First-principles data

An In atom (neighbours O at 2.04, 2.09, 2.12, 2.17 and 2.22 Å; H at 2.45 Å; nearest metal Zn at 2.91 Å; 2.45 Å from the defect) at interstitial H (charge 0; as H on metal; nearest metals Zn at 1.7 Å, In at 2.4 Å, Ga at 2.5 Å, Ga at 2.6 Å and In at 3.0 Å) in melt-quenched amorphous InGaZnO₄ (quench rate 3 K/ps) was studied in LAK on r²SCAN geometries (remark: a learned potential made the glass; this form is never the stable one in HSE06), where its net s spin on the atom (in its PAW sphere) equals -0.004 electrons, its net p spin on the atom (in its PAW sphere) equals -0.006 electrons and its net d spin on the atom (in its PAW sphere) equals 0.000 electrons.
A Zn atom (neighbours O at 1.91, 1.96, 2.11 and 2.13 Å; H at 1.68 Å; nearest metal Ga at 2.89 Å; 1.68 Å from the defect) at interstitial H (charge 0; as H on metal; nearest metals Zn at 1.7 Å, Ga at 2.0 Å, In at 2.9 Å, In at 3.0 Å and Ga at 3.2 Å) in a-InGaZnO (In:Ga:Zn = 2:1:2) was studied in LAK on r²SCAN geometries (remark: a learned potential made the glass; the structure isn't a minimum in HSE06; the isotropic part lacks core polarization; this form is never the stable one in HSE06), where its isotropic ⁶⁷Zn hyperfine coupling equals -11.6 MHz, its principal ⁶⁷Zn hyperfine value (smallest in size) equals 10.4 MHz, its principal ⁶⁷Zn hyperfine value (middle in size) equals -14.9 MHz and its principal ⁶⁷Zn hyperfine value (largest in size) equals -30.4 MHz.
Within r²SCAN ΔSCF on r²SCAN+rVV10 geometries, a C atom (in C4H12NSi; bonded to N and 3 C) of the adsorbed product of the step O-H* + SiH2(NHtBu)2 → O-SiH2(NHtBu)* + tBuNH2 on hydroxylated α-Al2O3(0001), with 15.3 bridging OH per nm² (coverage 0.73 per nm²) (remark: not checked against measurements; the product may have lower forms) is found to have a core-level C 1s binding-energy shift (relative to C bonded to N and 3 C in gaseous SiH2(NHtBu)2) of -0.69 eV, an initial-state part of the C 1s shift (relative to C bonded to N and 3 C in gaseous SiH2(NHtBu)2) of -0.03 eV and a final-state (screening) part of the C 1s shift (relative to C bonded to N and 3 C in gaseous SiH2(NHtBu)2) of -0.66 eV.
Within B2GP-PLYP-D3(BJ)//ωB97X-D3(BJ), the gas-phase dissociative ionization e⁻ + 4-NCC6H4NH2 → C6H6N⁺ (SMILES Nc1cc[c]cc1) + CN + 2 e⁻ (parent molecule: 4-aminobenzonitrile) (remark: this method's mean absolute error is over its lab check's limit) is found to have a thermochemical threshold energy at 0 K of 13.79 eV.
An I atom (bonded to Si, and to Ni of the surface) of intact adsorbed SiI4 on clean (110) surface of NiAl (at a coverage of 1.08/nm²) was studied in r²SCAN+rVV10 (remark: at best metastable, as a reacted form is lower), where its bond length I-Si equals 2.58 Å, its bond length I-Ni (to the surface) equals 2.66 Å and its height above the adsorbate-free surface's top heavy atom equals 2.5 Å.
Al(C₂H₅)₃(ads) → Al(C₂H₅)₂(ads) + C₂H₅(ads) on θ-CuAl₂(001) (Al termination, acetylacetonate precoverage 2.2 nm⁻²) (1.83 nm² cell, acac: acetylacetonate) was studied in RPBE//rev-vdW-DF2 (remark: the layer has a lower arrangement that the search missed; the surface itself rearranges; the layer rearranges into a higher form than its reference, and a lower one may exist; only an estimate, as no saddle converged; it binds differently on the clean surface; the clean surface's cell may differ in width), where its energy of the transition state less that on the clean surface, both relative to the gas equals 1.90 eV.
Within CCSD(T)//ωB97X-D3(BJ), gaseous BMe2(NH2) (name: aminodimethylborane) is found to have a vertical ionization energy of 10.60 eV.
scission of SiClF₃* into SiClF₂* and F* on the (011) face of IrSi terminated by Si (axes b < a < c) was studied in harmonic transition-state theory on rev-vdW-DF2 (remark: this method missed its lab check on barriers), where its log10 of the forward rate constant in s⁻¹ (200 °C) equals 5.2, its log10 of the forward rate constant in s⁻¹ (300 °C) equals 6.3, its log10 of the forward rate constant in s⁻¹ (400 °C) equals 7.2, its log10 of the backward rate constant in s⁻¹ (300 °C, per site at unit coverages) equals -5.5 and its log10 of the reaction probability per collision from the gas (300 °C) equals -7.0.
the entrance complex for the TaI₄ + SiH₃I abstraction channel of the gas-phase TaI₅ + SiH₃ reaction (spin doublet) was studied in PBE0-D3(BJ)//ωB97X-D3(BJ) (remark: not checked against measurements; strong spin-orbit coupling is left out), where its enthalpy at 298 K relative to the separated reactants equals -28.3 kJ/mol.
Within RPBE//rev-vdW-DF2, the reaction Hacac* → acac* + H* on Al/Rh-terminated RhAl(110) (Hacac: acetylacetone (enol), acac: acetylacetonate) (remark: not checked against measurements) is found to have a reaction energy (each species adsorbed separately) of -0.61 eV.
Within PBEsol + Kubo-Greenwood, randomly placed C atoms on N sites in TiN in Fm-3m (12.0 per 100 lattice sites, or 24% of the N sites, atoms at rest, averaged over directions) (remark: not checked against measurements) is found to have a residual resistivity of 7.2 μΩ cm and a residual resistivity per defect concentration of 0.60 μΩ cm per % of sites.
Within LDA on r²SCAN+rVV10 geometries, a polar Pca2_1 Hf₀.₅Zr₀.₅O₂(111) slab between the (0001) faces of two ruthenium electrodes shorted together (6 cation planes thick, ordered alloy, hcp Ru strained to fit the film, abrupt single-domain model, polarization counted from cubic fluorite, with W in place of all the outermost cations and 1 O added for each outermost cation at its top interface, polarized toward the top interface) (remark: not checked against measurements; the film became distorted at an interface) is found to have a shift of the top interface's electron barrier from the stoichiometric interface's of -0.52 eV.